Calculated properties

Formula & Space group & System & Method & Remark & Result \\
\hline
scandium zirconium nitride Sc$_{3}$ZrN$_{3}$ & I-43m & N$_{i}$ defect & r2SCAN meta-GGA & - & binding energy (BE) of one additional N atom 4.53 eV; volume occupied by a single inserted N atom -0.9 Å^3; net cell magnetic moment change ΔM for one added N atom 0.00 Bohr magnetons \\
ordered Hf$_{1.5}$Zr$_{0.5}$N & C2/m & N$_{i}$ defect & r2SCAN meta-GGA & - & binding energy (BE) of one additional N atom 3.76 eV; volume occupied by a single inserted N atom -1.3 Å^3; net cell magnetic moment change ΔM for one added N atom 0.00 Bohr magnetons \\
zirconium titanium nitride ZrTiN & Pmmn & N$_{i}$ defect & r2SCAN meta-GGA & - & binding energy (BE) of one additional N atom 3.72 eV; volume occupied by a single inserted N atom -1.6 Å^3; net cell magnetic moment change ΔM for one added N atom 0.00 Bohr magnetons \\
titanium niobium carbide Ti$_{5}$NbC$_{4}$ & C2/m & N$_{i}$ defect & r2SCAN meta-GGA & - & binding energy (BE) of one additional N atom 4.56 eV; volume occupied by a single inserted N atom -0.5 Å^3; net cell magnetic moment change ΔM for one added N atom -2.16 Bohr magnetons \\
mercury antimonide HgSb$_{2}$ & P-3m1 & N$_{i}$ defect & r2SCAN+rVV10 & - & binding energy (BE) of one additional N atom -1.90 eV; volume occupied by a single inserted N atom 15.3 Å^3; net cell magnetic moment change ΔM for one added N atom 0.00 Bohr magnetons \\
intermetallic MnFe$_{5}$ & Amm2 & N$_{i}$ defect & r2SCAN meta-GGA & - & binding energy (BE) of one additional N atom 0.76 eV; volume occupied by a single inserted N atom 4.5 Å^3; net cell magnetic moment change ΔM for one added N atom -1.86 Bohr magnetons \\
akimotoite (magnesium metasilicate) & - & N$_{i}$ defect & r2SCAN meta-GGA & with the framework broken & binding energy (BE) of one additional N atom -5.72 eV \\
rubidium praseodymium boride RbPrB$_{12}$ & Fm-3m & N$_{i}$ defect & r2SCAN meta-GGA & 4f moments left out & binding energy (BE) of one additional N atom -1.31 eV; volume occupied by a single inserted N atom 16.3 Å^3; net cell magnetic moment change ΔM for one added N atom 0.00 Bohr magnetons \\
tantalum vanadium carbide TaV$_{3}$C & Pnma & N$_{i}$ defect & GGA-PBEsol & - & binding energy (BE) of one additional N atom 2.61 eV; volume occupied by a single inserted N atom 5.0 Å^3; net cell magnetic moment change ΔM for one added N atom 0.00 Bohr magnetons \\
hafnium titanium nitride Hf$_{12}$TiN$_{7}$ & R-3 & N$_{i}$ defect & r2SCAN meta-GGA & - & binding energy (BE) of one additional N atom 4.14 eV; volume occupied by a single inserted N atom 0.0 Å^3; net cell magnetic moment change ΔM for one added N atom 0.00 Bohr magnetons \\
hafnium zirconium nitride Hf$_{3}$ZrN & Cm & N$_{i}$ defect & r2SCAN meta-GGA & - & binding energy (BE) of one additional N atom 3.89 eV; volume occupied by a single inserted N atom 0.2 Å^3; net cell magnetic moment change ΔM for one added N atom 0.00 Bohr magnetons \\